{"compound": "BaGeO4Sr", "space_group": "P212121, #19", "method": "DFT-HSE06", "calculated direct band gap [eV]": 5.84, "calculated band gap including spin-orbit coupling [eV]": 5.83}
{"compound": "FHMgO5Pt2", "space_group": "P63/m, #176", "method": "DFT-HSE06", "calculated direct band gap [eV]": 3.60}
{"compound": "As2LaLi3", "space_group": "P-3m1, #164", "method": "DFT-HSE06", "calculated direct band gap [eV]": 1.39, "calculated band gap including spin-orbit coupling [eV]": 0.79}
{"compound": "F4Li2Mg", "space_group": "Fd-3m, #227", "method": "r2SCAN+rVV10", "calculated direct band gap [eV]": 8.02}